Within RPBE ΔSCF on r2SCAN+rVV10 geometries, a C atom (bonded to 3 H and N; one of 4 alike) of intact adsorbed SiH2(NMe2)2 on bare (110) face of NiAl (adsorbate coverage of 1.08 per nm²) (remark: not checked against measurements; the hole is probably overscreened in this small cell) is found to have a core-level C 1s binding-energy shift (relative to C bonded to 3 H and N in gaseous SiH2(NMe2)2, after adding the adsorbate-free surface's work function) of -0.40 eV.